Computed values

r²SCAN+rVV10 gives a TaN(111)(Ta-terminated)/HfO2(001)/TaN(111)(Ta-terminated) supercell in short circuit, with HfO2 in the monoclinic P21/c phase (8 cation planes thick, clamped to the polar phase's lattice, twofold axis a along the polar phase's long axis, rock-salt TaN strained to fit the film, abrupt single-domain model, at the wider of its two interfaces) (remark: not checked against measurements; the film reconstructed here) a distance from the film's outermost cations to the electrode's first plane of 2.59 Å, a buckling of the electrode's first plane of 0.45 Å, a Bader charge of the nearer half of the electrode of 3.81 e/nm², a mean Bader charge of the film's outermost O of -1.33 e and a greatest height of the film's O beyond its outermost cations of 1.38 Å.

r²SCAN+rVV10 gives an MFM capacitor at 0 V (ferroelectric: tetragonal P4mm PbZr0.5Ti0.5O3 (001), both electrodes: Pd (001)) (16 cation planes thick, ending in (Zr,Ti)O2 below and PbO above, ordered alloy, fcc Pd strained to fit the film, single domain, polarized toward the top interface, at the interface that the polarization points toward) (remark: not checked against measurements) a distance from the film's outermost cations to the electrode's first plane of 2.10 Å, a buckling of the electrode's first plane of 0.00 Å, a Bader charge of the nearer half of the electrode of -1.52 e/nm², a mean Bader charge of the film's outermost O of -1.17 e and a greatest height of the film's O beyond its outermost cations of -0.46 Å.

r²SCAN+rVV10 gives a shorted capacitor of wurtzite Al0.67Sc0.33N (0001) between Ru(0001) electrodes (8 cation planes thick, ordered alloy with zigzag chains of the rarer cation, hcp Ru strained to fit the film, abrupt single-domain model, with 1/3 N added for each outermost cation at its top interface, polarized toward the top interface, at the interface that the polarization points toward) (remark: not checked against measurements) a distance from the film's outermost cations to the electrode's first plane of 2.80 Å, a buckling of the electrode's first plane of 0.13 Å, a Bader charge of the nearer half of the electrode of -0.17 e/nm², a mean Bader charge of the film's outermost N of -1.96 e and a greatest height of the film's N beyond its outermost cations of 1.73 Å.